Calculated properties

Within r²SCAN, monoclinic CuP2O6 (C2/c) is found to have an isochoric specific heat capacity (298 K) of 0.642 J g⁻¹ K⁻¹.

hexagonal TiLaGe3 (P63/mmc) was studied in r²SCAN + SOC (remark: The undoped crystal's own electrons and holes change the coefficient by 10 μV/K or more up to 10²¹ per cm³ at 300 K, up to 10²¹ at 600 K and up to 10²¹ at 900 K, and the second set's often at heavier doping and lower temperature too. Those values, of which some even have their sign reversed, hang on the overlap, and on giving electrons and holes the same relaxation time. HSE06 gives these bands no gap), where its Sa (undoped, 300 K) equals -9 μV K⁻¹, its Sa (undoped, 600 K) equals -16 μV K⁻¹, its Sa (undoped, 900 K) equals -19 μV K⁻¹, its Seebeck tensor component Scc at 300 K without doping equals 0 μV K⁻¹, its Seebeck tensor component Scc at 600 K without doping equals -2 μV K⁻¹ and its Seebeck tensor component Scc at 900 K without doping equals -4 μV K⁻¹.

tetragonal Ga6PtLa (P4/mmm) was studied in PBEsol + SOC, where its phonon energy ħω below which 50% of the resistivity ρ(77 K) arises equals 9.4 meV.

monoclinic Ir3Ba4O10 (P21/c) was studied in r²SCAN, where its percentage change in lattice constant a for a volume change of 1% equals 0.29, its Δb/b (%) per 1% ΔV/V equals 0.33 and its percentage lattice strain Δc/c at 1% volume dilatation equals 0.37.

Within r²SCAN, monoclinic Al2Ca3P4 (C2/c) is found to have a percentage change in lattice constant a for a volume change of 1% of 0.30, a Δb/b (%) per 1% ΔV/V of 0.25 and a percentage lattice strain Δc/c at 1% volume dilatation of 0.44.

VO2(A) (P4/ncc) was studied in r²SCAN+U, where its mean onsite force constant of the vanadium atoms equals 442 N/m and its mean onsite force constant of the oxygen atoms equals 233 N/m.

Within r²SCAN+U, monoclinic FePbP2O7 (P21/c) (remark: without LO-TO splitting) is found to have a highest phonon wavenumber at q = 0 (without LO–TO splitting) of 1149 1/cm.

calcite-type InBO3 was studied in r²SCAN, where its average linear CTE at 100 K equals 1.6 ppm/K, its average linear CTE at 200 K equals 3.8 ppm/K, its average linear CTE at 300 K equals 4.9 ppm/K, its average linear CTE at 400 K equals 5.6 ppm/K, its average linear CTE at 500 K equals 6.0 ppm/K and its average linear CTE at 700 K equals 6.5 ppm/K.